Simulation summary

harmonic transition-state theory on rev-vdW-DF2 predicts that the reaction CH3C(C)CH2* → CH3C(C)CH* + H* on Al-terminated RuAl(100) (remark: this method missed its lab check on barriers) has a 200 °C forward rate constant, log10(k/s⁻¹) of 1.1, a 300 °C forward rate constant, log10(k/s⁻¹) of 3.2, a 400 °C forward rate constant, log10(k/s⁻¹) of 4.7 and a common logarithm of the rate constant of the back reaction in s⁻¹ per site, at 300 °C and unit coverages of 6.0.

harmonic transition-state theory on optB88-vdW//rev-vdW-DF2 predicts that the surface dissociation step SiHF2* + * → SiHF* + F* on Ni/Si-terminated NiSi(111) (remark: the same calculation in rev-vdW-DF2 missed its lab check on barriers; the saddle has no imaginary mode on a rigid slab) has a 200 °C forward rate constant, log10(k/s⁻¹) of 5.7, a 300 °C forward rate constant, log10(k/s⁻¹) of 6.8, a 400 °C forward rate constant, log10(k/s⁻¹) of 7.6 and a common logarithm of the rate constant of the back reaction in s⁻¹ per site, at 300 °C and unit coverages of 4.2.

harmonic transition-state theory on rev-vdW-DF2 gives N2H4* → 2 NH2* on Rh(211) (remark: this method missed its lab check on barriers) a 200 °C forward rate constant, log10(k/s⁻¹) of 10.5, a 300 °C forward rate constant, log10(k/s⁻¹) of 11.0, a 400 °C forward rate constant, log10(k/s⁻¹) of 11.4, a common logarithm of the rate constant of the back reaction in s⁻¹ per site, at 300 °C and unit coverages of -8.2 and a log₁₀ of the surface reaction probability per collision from the gas phase at 300 °C of 0.0.

harmonic transition-state theory on rev-vdW-DF2 predicts that TiBr* + H* → Ti* + HBr* on an Al-terminated Al3Ti(110) slab (remark: this method missed its lab check on barriers; the program warned about an electronic state; a lower minimum lies just before the saddle; the saddle is mainly another motion than the bond's breaking) has a lg(kf/s⁻¹) at 200 °C, site-normalised, unit coverages of -11.9, a lg(kf/s⁻¹) at 300 °C, site-normalised, unit coverages of -7.4 and a lg(kf/s⁻¹) at 400 °C, site-normalised, unit coverages of -4.2.

harmonic transition-state theory on RPBE//rev-vdW-DF2 predicts that CH3CH2CHC(a) → CH3CHCHC(a) + H(a) on the Co(0001) facet has a 200 °C forward rate constant, log10(k/s⁻¹) of 3.9, a 300 °C forward rate constant, log10(k/s⁻¹) of 5.4, a 400 °C forward rate constant, log10(k/s⁻¹) of 6.5 and a common logarithm of the rate constant of the back reaction in s⁻¹ per site, at 300 °C and unit coverages of 7.9.

harmonic transition-state theory on RPBE//rev-vdW-DF2 gives the decomposition of the NO adsorbate to N and O adatoms on molybdenum (111) a 200 °C forward rate constant, log10(k/s⁻¹) of 12.1, a 300 °C forward rate constant, log10(k/s⁻¹) of 12.3, a 400 °C forward rate constant, log10(k/s⁻¹) of 12.4 and a common logarithm of the rate constant of the back reaction in s⁻¹ per site, at 300 °C and unit coverages of -9.5.

harmonic transition-state theory on r²SCAN+rVV10//rev-vdW-DF2 gives the decomposition of the PO adsorbate to O and P adatoms on iridium (111) (remark: the same calculation in rev-vdW-DF2 missed its lab check on barriers) a 200 °C forward rate constant, log10(k/s⁻¹) of -4.6, a 300 °C forward rate constant, log10(k/s⁻¹) of -1.6, a 400 °C forward rate constant, log10(k/s⁻¹) of 0.5 and a common logarithm of the rate constant of the back reaction in s⁻¹ per site, at 300 °C and unit coverages of 1.5.

harmonic transition-state theory on r²SCAN+rVV10//rev-vdW-DF2 predicts that scission of a ring bond in cyclo[C(CHC)CHCHCHCH]*, yielding CHCHCHCHCCHC*, on Ru(10-11) (remark: the same calculation in rev-vdW-DF2 missed its lab check on barriers) has a 200 °C forward rate constant, log10(k/s⁻¹) of 4.7, a 300 °C forward rate constant, log10(k/s⁻¹) of 6.1, a 400 °C forward rate constant, log10(k/s⁻¹) of 7.1 and a base-10 logarithm of the reverse reaction rate constant in s⁻¹ at 300 °C of 6.2.

harmonic transition-state theory on optB88-vdW//rev-vdW-DF2 predicts that the breakup of surface-bound CH3CHNCH3 into an adsorbed CH3CNCH3 fragment and one hydrogen adatom on the scandium/silicon-terminated (010) face of ScSi (c the shortest axis, b the longest) (remark: the same calculation in rev-vdW-DF2 missed its lab check on barriers; the program warned about an electronic state) has a 200 °C forward rate constant, log10(k/s⁻¹) of 7.5, a 300 °C forward rate constant, log10(k/s⁻¹) of 8.5, a 400 °C forward rate constant, log10(k/s⁻¹) of 9.2, a common logarithm of the rate constant of the back reaction in s⁻¹ per site, at 300 °C and unit coverages of 6.6 and a log₁₀ of the surface reaction probability per collision from the gas phase at 300 °C of 0.0.

harmonic transition-state theory on rev-vdW-DF2 predicts that dissociation of adsorbed Al(Me-amd)(C2H5) into adsorbed Al(C2H5) and adsorbed Me-amd on the Al/Rh-terminated (110) surface of RhAl (Me-amd: N,N'-dimethylacetamidinate) (remark: this method missed its lab check on barriers) has a 200 °C forward rate constant, log10(k/s⁻¹) of 8.5, a 300 °C forward rate constant, log10(k/s⁻¹) of 9.1, a 400 °C forward rate constant, log10(k/s⁻¹) of 9.6 and a common logarithm of the rate constant of the back reaction in s⁻¹ per site, at 300 °C and unit coverages of 10.6.

harmonic transition-state theory on optB88-vdW//rev-vdW-DF2 gives the formation of Hacac* and Ni(acac)* from Ni(acac)2* and H* on Ni(111) (Hacac: acetylacetone (enol), acac: acetylacetonate) (remark: the same calculation in rev-vdW-DF2 missed its lab check on barriers; close to its periodic image, so may depend on the cell's size; the saddle is only one stage's, and another may be higher; DFT didn't follow the whole path) a lg(kf/s⁻¹) at 200 °C, site-normalised, unit coverages of 1.6, a lg(kf/s⁻¹) at 300 °C, site-normalised, unit coverages of 3.9, a lg(kf/s⁻¹) at 400 °C, site-normalised, unit coverages of 5.5 and a common logarithm of the rate constant of the back reaction in s⁻¹ per site, at 300 °C and unit coverages of 9.0.

harmonic transition-state theory on rev-vdW-DF2 gives the reaction Ti(cyclo[CCHCHCHCHCH])* → Ti* + cyclo[CCHCHCHCHCH]* on Si-terminated C54-TiSi2(111) (remark: this method missed its lab check on barriers; only an estimate, as no saddle converged) a 200 °C forward rate constant, log10(k/s⁻¹) of 1.9, a 300 °C forward rate constant, log10(k/s⁻¹) of 4.0, a 400 °C forward rate constant, log10(k/s⁻¹) of 5.4 and a common logarithm of the rate constant of the back reaction in s⁻¹ per site, at 300 °C and unit coverages of 11.8.

harmonic transition-state theory on rev-vdW-DF2 gives the surface reaction TaH2(a) → TaH(a) + H(a) on the N termination of ε-TaN(10-11) (remark: this method missed its lab check on barriers; no saddle, as the path falls straight to the products) a 200 °C forward rate constant, log10(k/s⁻¹) of 8.4, a 300 °C forward rate constant, log10(k/s⁻¹) of 9.1, a 400 °C forward rate constant, log10(k/s⁻¹) of 9.6 and a common logarithm of the rate constant of the back reaction in s⁻¹ per site, at 300 °C and unit coverages of 9.2.

harmonic transition-state theory on rev-vdW-DF2 predicts that the reaction AlBr2Cl* → AlBrCl* + Br* on Al-terminated γ-TiAl(110) (remark: this method missed its lab check on barriers) has a 200 °C forward rate constant, log10(k/s⁻¹) of 11.3, a 300 °C forward rate constant, log10(k/s⁻¹) of 11.6, a 400 °C forward rate constant, log10(k/s⁻¹) of 11.7, a common logarithm of the rate constant of the back reaction in s⁻¹ per site, at 300 °C and unit coverages of 11.7 and a log₁₀ of the surface reaction probability per collision from the gas phase at 300 °C of 0.0.

harmonic transition-state theory on optB88-vdW//rev-vdW-DF2 predicts that *SiI3OCH3 → *SiI2OCH3 + *I on TaSi2(10-12) (Si-terminated) (remark: the same calculation in rev-vdW-DF2 missed its lab check on barriers) has a 200 °C forward rate constant, log10(k/s⁻¹) of 10.5, a 300 °C forward rate constant, log10(k/s⁻¹) of 10.9, a 400 °C forward rate constant, log10(k/s⁻¹) of 11.2 and a log₁₀ of the surface reaction probability per collision from the gas phase at 300 °C of -0.9.

harmonic transition-state theory on rev-vdW-DF2 gives the reaction CH3C(CH)OH* → CH3C(C)OH* + H* on Cu(111) (remark: this method missed its lab check on barriers) a 200 °C forward rate constant, log10(k/s⁻¹) of 4.4, a 300 °C forward rate constant, log10(k/s⁻¹) of 5.9, a 400 °C forward rate constant, log10(k/s⁻¹) of 7.0 and a common logarithm of the rate constant of the back reaction in s⁻¹ per site, at 300 °C and unit coverages of 7.5.

harmonic transition-state theory on rev-vdW-DF2 predicts that the reaction Ni(CH3N(CH3)CH2C(CH3)O)* → Ni* + CH3N(CH3)CH2C(CH3)O* on Ni-terminated δ-Ni2Si(100) (axes b < a < c) (remark: this method missed its lab check on barriers; no saddle, as the path falls straight to the products) has a 200 °C forward rate constant, log10(k/s⁻¹) of 8.3, a 300 °C forward rate constant, log10(k/s⁻¹) of 9.1, a 400 °C forward rate constant, log10(k/s⁻¹) of 9.6 and a common logarithm of the rate constant of the back reaction in s⁻¹ per site, at 300 °C and unit coverages of 10.0.

harmonic transition-state theory on optB88-vdW//rev-vdW-DF2 predicts that the dissociation step CHCHCCH(a) → CHCCH(a) + CH(a) on the Si-terminated (10-11) slab of hexagonal MoSi2 (remark: the same calculation in rev-vdW-DF2 missed its lab check on barriers) has a 200 °C forward rate constant, log10(k/s⁻¹) of -2.5, a 300 °C forward rate constant, log10(k/s⁻¹) of 0.3, a 400 °C forward rate constant, log10(k/s⁻¹) of 2.2 and a common logarithm of the rate constant of the back reaction in s⁻¹ per site, at 300 °C and unit coverages of 0.4.

harmonic transition-state theory on optB88-vdW//rev-vdW-DF2 predicts that the surface dissociation step Ti(NH3)I3* + * → Ti(NH2)I3* + H* on N/Ti-terminated TiN(100) (remark: the same calculation in rev-vdW-DF2 missed its lab check on barriers) has a 200 °C forward rate constant, log10(k/s⁻¹) of 8.1, a 300 °C forward rate constant, log10(k/s⁻¹) of 8.9, a 400 °C forward rate constant, log10(k/s⁻¹) of 9.4 and a common logarithm of the rate constant of the back reaction in s⁻¹ per site, at 300 °C and unit coverages of 2.7.

harmonic transition-state theory on RPBE//rev-vdW-DF2 gives the surface dissociation step CH2N* + * → CH2* + N* on Al/Co-terminated CoAl(110) a 200 °C forward rate constant, log10(k/s⁻¹) of -6.1, a 300 °C forward rate constant, log10(k/s⁻¹) of -2.7, a 400 °C forward rate constant, log10(k/s⁻¹) of -0.4 and a common logarithm of the rate constant of the back reaction in s⁻¹ per site, at 300 °C and unit coverages of -0.2.

harmonic transition-state theory on r²SCAN+rVV10//rev-vdW-DF2 predicts that Al(CH3CH(CH2)CH3)Br* and Br* formation from Al(CH3CH(CH2)CH3)Br2* on the Al3Sc(111) surface terminated by aluminum and scandium (remark: the same calculation in rev-vdW-DF2 missed its lab check on barriers) has a 200 °C forward rate constant, log10(k/s⁻¹) of 11.4, a 300 °C forward rate constant, log10(k/s⁻¹) of 11.5, a 400 °C forward rate constant, log10(k/s⁻¹) of 11.6, a common logarithm of the rate constant of the back reaction in s⁻¹ per site, at 300 °C and unit coverages of 9.5 and a log₁₀ of the surface reaction probability per collision from the gas phase at 300 °C of 0.0.

harmonic transition-state theory on rev-vdW-DF2 gives the fragmentation of surface-bound CNH2 into surface-bound NH2 and a carbon adatom on the (001) face of beta-Mo2N terminated by molybdenum and nitrogen (remark: this method missed its lab check on barriers) a 200 °C forward rate constant, log10(k/s⁻¹) of 7.8, a 300 °C forward rate constant, log10(k/s⁻¹) of 8.8, a 400 °C forward rate constant, log10(k/s⁻¹) of 9.5 and a common logarithm of the rate constant of the back reaction in s⁻¹ per site, at 300 °C and unit coverages of 0.5.

harmonic transition-state theory on RPBE//rev-vdW-DF2 predicts that the reaction WBr5* + H* → WBr4* + HBr* on Si-terminated tetragonal WSi2(112) has a lg(kf/s⁻¹) at 200 °C, site-normalised, unit coverages of -7.0, a lg(kf/s⁻¹) at 300 °C, site-normalised, unit coverages of -3.4 and a lg(kf/s⁻¹) at 400 °C, site-normalised, unit coverages of -0.8.

harmonic transition-state theory on r²SCAN+rVV10//rev-vdW-DF2 gives the reaction CCHCHC* → CHCHC* + C* on Al-terminated θ-CuAl2(001) (remark: the same calculation in rev-vdW-DF2 missed its lab check on barriers) a 200 °C forward rate constant, log10(k/s⁻¹) of -0.2, a 300 °C forward rate constant, log10(k/s⁻¹) of 2.1, a 400 °C forward rate constant, log10(k/s⁻¹) of 3.8 and a common logarithm of the rate constant of the back reaction in s⁻¹ per site, at 300 °C and unit coverages of 4.6.